Computed values

With r2SCAN+rVV10, we obtain for the band of the Mo-Cl stretch of Cl bonded to Mo (mixed with the Mo-S stretch of SH bonded to Mo; one mode per cell) at the reacting site after the step O-MoOCl3* + H2S → O-MoOCl2(SH)* + HCl (earlier: MoOCl4 binds at O-H and loses Cl as HCl) on α-cristobalite SiO2(101) with a single-silanol density of 4.9 nm⁻² (simulation cell of 1.6 nm²) (remark: such values missed their lab check in r2SCAN+rVV10; the product may have lower forms; less sure, as it couples to atoms that were held) a harmonic vibrational wavenumber ν̃ of 370 cm^-1.